With r²SCAN+rVV10, we obtain for KNaBiCl6 (P312) a computed energy gap of 0.3 eV. Calculations on GdBi2O4F (P4/mmm) with r²SCAN+SOC yield a magnetocrystalline anisotropy K of 0.045 MJ/m³ and a magnetocrystalline energy of 0.035 meV per magnetic atom.